Simulation summary

When PbSbAsO6 (space group P312, No. 149) is calculated with DFT-r2SCAN, the modulus of rigidity (Hill average) is 53.67 GPa, the polycrystalline Young's modulus (Hill) is 140.0 GPa, the maximum zone-centre phonon frequency ω_max of the modelled cell is 700.8 cm⁻¹, the alloy formation enthalpy from the P-31m parent compounds PbSb2O6 and PbAs2O6 is 15.01 meV per atom, the ν (Hill average) is 0.304 and the longitudinal sound velocity vl (polycrystalline) is 5.326 km s⁻¹.
When TeSe5 (space group C2, No. 5) is calculated with PET-OMat-S+D3(BJ) (machine-learned potential), the modulus of rigidity (Hill average) is 14.79 GPa, the polycrystalline Young's modulus (Hill) is 37.67 GPa and the ν (Hill average) is 0.274.
When LaMg2In9 (space group P-3m1, No. 164) is calculated with PET-OMAD-S (machine-learned potential), the modulus of rigidity (Hill average) is 6.98 GPa, the polycrystalline Young's modulus (Hill) is 19.89 GPa, the maximum zone-centre phonon frequency ω_max of the modelled cell is 156.8 cm⁻¹, the alloy formation enthalpy from the Pm-3m parent compounds LaIn3 and MgIn3 is 21.71 meV per atom, the ν (Hill average) is 0.424 and the longitudinal sound velocity vl (polycrystalline) is 2.780 km s⁻¹.
When MoSeTe (space group R3m, No. 160) is calculated with MACE-MPA-0+D3(BJ) (machine-learned potential), the modulus of rigidity (Hill average) is 26.90 GPa, the polycrystalline Young's modulus (Hill) is 69.04 GPa, the single-crystal elastic constant C11 is 133.2 GPa, the single-crystal elastic constant C12 is 33.63 GPa, the single-crystal elastic constant C13 is 27.89 GPa and the single-crystal elastic constant C33 is 63.67 GPa.
We ran PET-OMAD-S (machine-learned potential) on ordered Ta0.6Nb0.4C (space group R-3m, No. 166) and found that its modulus of rigidity (Hill average) is 147.1 GPa, its polycrystalline Young's modulus (Hill) is 377.6 GPa, its single-crystal elastic constant C11 is 480.1 GPa, its single-crystal elastic constant C12 is 176.3 GPa, its single-crystal elastic constant C13 is 220.2 GPa and its single-crystal elastic constant C33 is 429.1 GPa.
When Hf3CoRu2B3 (space group Amm2) is calculated with SevenNet-0 (machine-learned potential), the modulus of rigidity (Hill average) is 68.46 GPa, the polycrystalline Young's modulus (Hill) is 186.0 GPa, the maximum zone-centre phonon frequency ω_max of the modelled cell is 487.5 cm⁻¹ and the alloy formation enthalpy from the P-62m parent compounds HfRuB and HfCoB is 13.26 meV per atom.
We ran DFT-PBE on ordered In0.5Ga0.25Al0.25Sb (space group Cm, No. 8) (remark: doubtful) and found that its modulus of rigidity (Hill average) is 22.27 GPa, its polycrystalline Young's modulus (Hill) is 56.65 GPa, its ν (Hill average) is 0.272, its hardness (Vickers, empirical estimate) is 3.363 GPa, its longitudinal sound velocity vl (polycrystalline) is 3.737 km s⁻¹ and its shear sound speed (polycrystalline) is 2.092 km s⁻¹.
When PtCdAl4 (space group R-3m, No. 166) is calculated with PET-OMat-S (machine-learned potential), the modulus of rigidity (Hill average) is 26.08 GPa, the polycrystalline Young's modulus (Hill) is 71.01 GPa, the single-crystal elastic constant C11 is 126.2 GPa, the single-crystal elastic constant C12 is 69.15 GPa, the single-crystal elastic constant C13 is 64.75 GPa and the single-crystal elastic constant C33 is 118.9 GPa.
We ran MACE-MPA-0 (machine-learned potential) on InBP2 (space group R3m, No. 160) and found that its modulus of rigidity (Hill average) is 22.46 GPa, its polycrystalline Young's modulus (Hill) is 61.02 GPa, its single-crystal elastic constant C11 is 84.30 GPa, its single-crystal elastic constant C12 is 42.13 GPa, its single-crystal elastic constant C13 is 76.16 GPa and its single-crystal elastic constant C33 is 180.0 GPa.
We ran PET-MAD-S 1.6 (machine-learned potential) on Sr2NF (space group R-3m) and found that its modulus of rigidity (Hill average) is 41.45 GPa, its polycrystalline Young's modulus (Hill) is 100.2 GPa, its single-crystal elastic constant C11 is 121.6 GPa, its single-crystal elastic constant C12 is 32.41 GPa, its single-crystal elastic constant C13 is 25.45 GPa and its single-crystal elastic constant C33 is 107.4 GPa.
When Hf2Zr2CN3 (space group R3m, No. 160) is calculated with MACE-MPA-0 (machine-learned potential), the modulus of rigidity (Hill average) is 153.7 GPa, the polycrystalline Young's modulus (Hill) is 386.1 GPa, the single-crystal elastic constant C11 is 465.2 GPa, the single-crystal elastic constant C12 is 160.0 GPa, the single-crystal elastic constant C13 is 172.8 GPa and the single-crystal elastic constant C33 is 435.5 GPa.
We ran PET-MAD-S 1.6 (machine-learned potential) on Sc2In3AlN6 (space group P3m1, No. 156) and found that its modulus of rigidity (Hill average) is 122.1 GPa, its polycrystalline Young's modulus (Hill) is 305.9 GPa, its single-crystal elastic constant C11 is 385.0 GPa, its single-crystal elastic constant C12 is 137.0 GPa, its single-crystal elastic constant C13 is 97.30 GPa and its single-crystal elastic constant C33 is 425.0 GPa.
We ran vdW-DF-cx on ZnTe (space group F-43m) and found that its modulus of rigidity (Hill average) is 20.68 GPa, its polycrystalline Young's modulus (Hill) is 54.38 GPa, its single-crystal elastic constant C11 is 66.56 GPa, its single-crystal elastic constant C12 is 40.05 GPa, its single-crystal elastic constant C44 is 27.87 GPa and its ν (Hill average) is 0.315. In the lab, ZnTe (F-43m) shows a shear modulus of 23.5 GPa, a Young's modulus of 61.1 GPa, a C11 of 71.3 GPa (300 K), a C12 of 40.7 GPa (300 K), a C44 of 31.15 GPa (cubic, single crystal, 298 K) and a Poisson's ratio of 0.31.
We ran MACE-MPA-0+D3(BJ) (machine-learned potential) on Hg7Se2Te5 (space group Cm, No. 8) and found that its modulus of rigidity (Hill average) is 12.10 GPa, its polycrystalline Young's modulus (Hill) is 32.90 GPa, its maximum zone-centre phonon frequency ω_max of the modelled cell is 150.4 cm⁻¹, its ν (Hill average) is 0.360, its longitudinal sound velocity vl (polycrystalline) is 2.673 km s⁻¹ and its shear sound speed (polycrystalline) is 1.250 km s⁻¹.
When Si2GeC (space group P-4m2, No. 115) is calculated with PET-MAD-S 1.6 (machine-learned potential), the modulus of rigidity (Hill average) is 73.85 GPa, the polycrystalline Young's modulus (Hill) is 184.8 GPa, the ν (Hill average) is 0.251, the longitudinal sound velocity vl (polycrystalline) is 7.542 km s⁻¹, the shear sound speed (polycrystalline) is 4.348 km s⁻¹ and the Debye temperature from elastic constants is 583.2 K.
We ran DFT-PBEsol on Al4BAs4Sb (space group Cm, No. 8) and found that its modulus of rigidity (Hill average) is 41.75 GPa, its polycrystalline Young's modulus (Hill) is 105.5 GPa, its ν (Hill average) is 0.263 and its hardness (Vickers, empirical estimate) is 6.305 GPa.